PBEsol+D3(BJ) gives C10H16N2O3S4 (space group C2/c, No. 15) a calculated band gap of 2.92 eV.
HSE12 gives Ba5SrLa2Zn8 (space group I4/mmm, No. 139) a volume of 32.2 Å³/atom.
optB88-vdW predicts that Mg3CrO6 (space group R3) (remark: without LO-TO splitting) has a highest zone-center phonon frequency of 739 cm-1.
r2SCAN gives Cs2K2ZnBi2 (space group R-3m) a bulk modulus of 11 GPa.
HSE06 predicts that Pt2Zn (space group P63/mmc, No. 194) has a lowest optical phonon at the zone centre (negative if imaginary) of -69.99 cm⁻¹.
MACE-MPA-0 (machine-learned potential) predicts that Pt2Ag3 (space group I4/mmm) has a formation energy of 0.02 eV/atom.
PBEsol gives BaMgCu (space group P4/nmm, No. 129) a lowest optical phonon at the zone centre (negative if imaginary) of 49.71 cm⁻¹.
LDA gives YCrFeCoC (space group Pmmm) (-3% biaxial strain in the (001) plane) a calculated band gap of 0.00 eV.
BLYP predicts that Sc4PSeS2 (space group P2/m) has a density of states within about 0.4 eV of the Fermi level of 0.486 states/eV per atom.
r2SCAN predicts that Pd2Pb (space group P63/mmc) (-1% biaxial strain in the (0001) plane) (remark: doubtful: the average over energy may be far from the value at the Fermi level itself, and can even change the other way) has a density of states within about 0.2 eV of the Fermi level of 0.476 states/eV per atom.
PET-OMAD-S (machine-learned potential) gives MgHg2ZnTe4 (space group P3m1) a formation energy of -0.35 eV/atom.
TPSS gives Zn3Cd5Se4Te4 (space group Cm) a mean electron effective mass of 0.07 m_e.
PET-MAD-S 1.6 (machine-learned potential) gives Ba3Sn5 (space group Cmcm) (+3% biaxial strain in the (001) plane, other dimensions held) an energy relative to the unstrained cell of 12.71 meV/atom and a mean in-plane stress, positive in tension of 1.768 GPa.
r²SCAN+rVV10 gives PbH3BrClF (space group Pnma) a calculated band gap of 2.92 eV.
r2SCAN predicts that SbAlPAs (space group I41md, No. 109) has a volume of 20.3 Å³/atom.
PBEsol+DMFT predicts that VSn2 (space group I4/mcm) has a calculated band gap of 0.00 eV.
r2SCAN gives Mg2MoN3 (space group C2/c, No. 15) a density of states within about 0.4 eV of the Fermi level of 0.163 states/eV per atom.
PBEsol gives BaCu2O3 (space group Cmmm, No. 65) a density of states within about 0.2 eV of the Fermi level of 0.304 states/eV per atom.
HSE06+D3(BJ) predicts that NbWMoSe6 (space group Cm, No. 8) (biaxially strained by -2% in the (010) plane) has a density of states within about 0.2 eV of the Fermi level of 0.322 states/eV per atom.
r2SCAN predicts that Lu3O4I (space group P4/mmm, No. 123) has a hole mass (harmonic mean over directions) of 1.172 m_e, a shear modulus (Hill average) of 37.52 GPa, a Young's modulus (Hill average) of 95.27 GPa, an elastic constant C11 of 212.1 GPa and an elastic constant C12 of 75.83 GPa.
PBEsol gives Mo6SnSi (space group P4/mmm) a density of states within about 0.2 eV of the Fermi level of 0.832 states/eV per atom, a shear modulus (Hill average) of 56.95 GPa, a Young's modulus (Hill average) of 158.3 GPa, an elastic constant C11 of 322.4 GPa, an elastic constant C12 of 192.7 GPa and an elastic constant C13 of 208.9 GPa.
r²SCAN+rVV10 gives Mo3ReSe4Te4 (space group Pm) (+1% uniaxial strain along [010]) a longest distance from Te to its first shell of neighbours of 2.756 Å and a mean transverse strain of -0.317 %.
r2SCAN predicts that Ag2CuAlSe4 (space group I-4, No. 82) (under uniaxial strain of +2.4% in the [001] direction) has a calculated band gap of 0.00 eV.
r2SCAN predicts that Sc4In3N7 (space group I4/mmm, No. 139) (biaxially strained by +0.5% in the (001) plane) has a strain normal to the (001) plane of -0.395 %.